Calculated properties

formula	space group	case	functional	remark	result
TiGeO4	P-421m, tetragonal	neutral native O interstitial (O_i), pure-element reservoirs, 24-atom supercell	RPBE	doubtful: it includes the strain energy of another functional's geometry	energy of formation 2.74 eV
Cu2Ag4GaSn	Amm2, orthorhombic	-	r2SCAN	-	density of states N(E) averaged over approximately E_F ± 0.4 eV 0.289 states/eV per atom